Computed values

Ba$_2$GeSiN$_4$ (I$\bar{4}$) by r2SCAN+D3(BJ) => hole mass (harmonic mean over directions) 1.026 m_e
LaSO$_3$Cl (P2$_1$/m) by r²SCAN (remark: doubtful) => hole mass (harmonic mean over directions) 7.147 m_e
CdBeSSe (P3m1) by GGA-PBEsol => hole mass (harmonic mean over directions) 0.468 m_e, shear modulus (Hill average) 26.46 GPa, Young's modulus (Hill average) 70.01 GPa, elastic constant C11 94.49 GPa, elastic constant C12 44.31 GPa
Ga2GeSe (I-42d) by r²SCAN (remark: doubtful) => hole mass (harmonic mean over directions) 0.131 m_e
MgBeZn$_2$O$_4$ (P3m1) by GGA-PBEsol => hole mass (harmonic mean over directions) 1.006 m_e, shear modulus (Hill average) 20.55 GPa, Young's modulus (Hill average) 58.85 GPa, elastic constant C11 157.0 GPa, elastic constant C12 146.6 GPa
MgHg2BeTe4 (P-4m2) by GGA-PBEsol => hole mass (harmonic mean over directions) 0.146 m_e, shear modulus (Hill average) 15.72 GPa, Young's modulus (Hill average) 42.15 GPa, elastic constant C11 68.73 GPa, elastic constant C12 24.83 GPa
GaAl$_6$BN$_8$ (P$\bar{4}$m2) by GGA-PBEsol (remark: doubtful) => hole mass (harmonic mean over directions) 0.633 m_e
Li$_2$CdSiS$_2$Te$_2$ (Fmm2) by TASK (remark: doubtful) => hole mass (harmonic mean over directions) 0.675 m_e